α-In2Se3-type GaInSe3 QL, atomic order Se-Ga-Se-In-Se (bottom first), AbBaC stacking (polar) at the polar form's lattice, energy zero at the polar form with the 4-fold metal below by DFT (PBEsol) (remark: not checked against measurements) → energy relative to the polar form 8.21 meV per 5-atom cell
tetragonal NbP (niobium phosphide) (I4_1md), free-standing 0.67 nm thick (100) film, thickness: 4 atomic layers, adsorbate: N (ordered, top side only), coverage: 2.6 atoms/nm² by RPBE on rescaled r²SCAN geometries (remark: not checked against measurements) → adsorption energy per N atom (against ½ N2, negative if bound, without zero-point energy) -1.16 eV
second transition state for Si-N bond cleavage in the silicon nitride cluster model Si(NHSiH3)(NH2)2-NH2 by H3PO4 in water, 3 further explicit waters, etchant at 1 mol/L, associative path; at this point: 2 H transfers by ωB97M-V/SMD//B3LYP-D4 → Si-N Wiberg bond order (bond to the leaving group) 0.72, intrinsic atomic orbital charge on the leaving N -0.98 e
CHC(C)CHO/Ir(100) adsorption system by rev-vdW-DF2 (remark: this method missed its lab check) → formation energy (against CH4(g), H2O(g) and H2(g)) 4.89 eV
amorphous gallium-zinc oxide (2:1 Ga:Zn), Ga atom (bonded to 5 O; 3.15 Å from the defect) at an O vacancy holding two H (charge +2; as one H on metal and a hydroxyl; the missing O was bonded to 2 Ga and 2 Zn; nearest metals Ga at 1.7 Å, Ga at 2.3 Å, Zn at 2.4 Å, Zn at 2.5 Å and Ga at 3.5 Å) by LAK on r²SCAN geometries (remark: such values missed their lab check; a learned potential made the glass) → quadrupole coupling C_Q of ⁷¹Ga 16.0 MHz
C (Fd-3m), Pt on C's site, charge +2, atom: C with 3 C at 1.50 to 1.51 Å and 1 Pt at 1.85 Å, 1.9 Å from the defect by PBEsol ΔSCF on r²SCAN geometries (remark: such values missed their lab check; one k-point can split like atoms by about 0.3 eV; less sure, as charge may have moved towards the hole) → core-level C 1s binding-energy shift (relative to the perfect crystal) 1.69 eV
a-In–Ga–Zn–O with cation ratio In:Ga:Zn = 3:1:1, O atom (neighbours In at 2.07 Å (which has 5 O), In at 2.10 Å (6 O), In at 2.10 Å (5 O)), pristine structure from quench run 5, 1 eV line broadening, absolute energy scale set by the measured peak of ZnO by r²SCAN with a full core hole (remark: not checked against measurements; a learned potential made the glass) → peak cross-section of the O K-edge absorption (1st of 5 peaks) 0.72 Mb, peak cross-section of the O K-edge absorption (2nd of 5 peaks) 0.74 Mb, peak cross-section of the O K-edge absorption (3rd of 5 peaks) 0.71 Mb, peak cross-section of the O K-edge absorption (4th of 5 peaks) 0.41 Mb, peak cross-section of the O K-edge absorption (5th of 5 peaks) 0.39 Mb
P21/c ZrO2 with 6.25% of the cations replaced by Eu, charge-balanced by O vacancies at 1.56% site concentration, zero stress, one Zr30Eu2O63 special quasirandom structure (SQS) by r2SCAN meta-GGA (remark: not checked against measurements) → energy relative to the polar Pca21 phase -37.2 meV per formula unit